Simulation summary

[GGA-PBEsol] Ta-V-Mo compound TaV4Mo5 (P4/mmm): frequency of the lowest Γ-point optical mode (negative values denote imaginary frequencies) = 44.94 cm-1
[MS-B86bl] Ca4Pt8Al5GaSi2 (C2), dopants close together (remark: doubtful: it includes the strain energy of another functional's geometry): E_int of the pair (< 0 for attraction) = 0.001 eV
[DFT-LDA] TiMoSe3Te (P3m1), As incorporated on the Se sublattice (site 2 of 3), substitution level 1/12: DOS near E_F (about ±0.4 eV) = 0.504 states/eV per atom
[HSE] SrFe2PAs (I4mm), Sn substituting for As, 1 in 5: substitution energy E_sub = 1.84 eV
[r²SCAN] Ti-Pd-Au compound TiPd4Au3 (C2/m), In incorporated on the Au sublattice (next to 4 Au and 8 Pd), substitution level 1/12: unit-cell edge length a = 5.713 Å, lattice parameter b = 5.715 Å, unit-cell edge length c = 8.304 Å, mean dopant–neighbour distance over the 12 closest atoms = 2.873 Å, relative change in volume per atom = 0.442 %
[optB88-vdW] Hf4ZrS4Se6 (Cm) (remark: doubtful: it includes the strain energy of another functional's geometry): formation energy per atom = -1.60 eV per atom
[r²SCAN] Cs3RbBa4As2Sb2 (I4mm): volume = 49.1 Å^3/atom
[r²SCAN] MgMnBi2S4Cl2 (C2/m) (remark: not the ground state): hole conductivity effective mass (directional harmonic mean) = 0.858 mₑ, maximum site-projected spin moment = 4.447 μ_B
[HSE] Cd2Al8Sb2AsP5Se2 (Pm): volume = 23.7 Å^3/atom
[TM] PtZnIn (F-43m), (110) surface, 8.7 Å film: vacuum work function = 4.32 eV
[GGA-PBEsol] Co-Ni-Cu compound Co2NiCu2 (I4mm), (110) surface plane, 5.2 Å thick film: average nearest-neighbour interatomic distance = 2.404 Å, film thickness measured between the outermost atomic centers = 3.499 Å, minimum distance between any two atoms = 2.358 Å
[r²SCAN] scandium rhodium nickel boride (ScRh2NiB) (P4/mmm), neutral vacant Sc site, 30-atom simulation cell: mean radial displacement of the defect's first coordination shell (positive outward) = 0.016 Å, max. displacement of host atoms = 0.049 Å
[GGA-PBEsol] Sr-Ca-Pt-Au compound SrCaPtAu (F-43m) (remark: without LO-TO splitting): maximum zone-center phonon frequency (no LO-TO splitting) = 181 cm-1
[GGA-PBEsol] indium gallium antimonide (In5GaSb6) (P2), neutral Ga on the In site (site 3 of 3), 24-atom supercell, referenced to the pure elements: E_f = 0.04 eV
[DFT-LDA] CoAuAgSn2 (P3m1), (11-20) surface, 4.3 Å film (remark: doubtful: the cells may differ in a second way, such as a distortion that only some of them made, so their differences needn't come from the stated change): vacuum work function = 4.35 eV
[r²SCAN] Mg3Zn5S5Te3 (P3m1), Sb substituting for Zn (site 5 of 5), 1 in 15: M_tot per cell = 1 μ_B, maximum site-projected spin moment = 0.397 μ_B
[PET-MAD-S 1.6 (machine-learned potential)] ZrPt6Cu (P4/mmm), neutral Zr vacancy, 32-atom cell, from the pure elements: E_f = 5.69 eV
[HSE] francium cadmium iodide (FrCdI3) (C2/m), (001) surface plane, 12.2 Å thick film: surface energy σ = 0.04 J m-2
[r2SCAN+SOC] Hf-Zr-Ru compound HfZr5Ru4 (P4/mmm) (remark: doubtful: it includes the strain energy of another functional's geometry): formation energy per atom = -0.57 eV per atom
[r²SCAN] Cs-Na-Li-Bi compound CsNa2Li3Bi2 (P3m1): compression modulus = 14 GPa
[DFT-LDA] W-Al compound WAl12 (Im-3): DOS near E_F (about ±0.4 eV) = 0.336 states/eV per atom
[SevenNet-l3i5 (machine-learned potential)] Ca2BiF (P21/c), (001) surface, 10.3 Å film: surface energy σ = 0.22 J m-2
[GGA-PBEsol] Zr2NbVN4 (P1): volume = 10.8 Å^3/atom
[r2SCAN+rVV10] PdSiSe3 (C2/m): volume = 23.9 Å^3/atom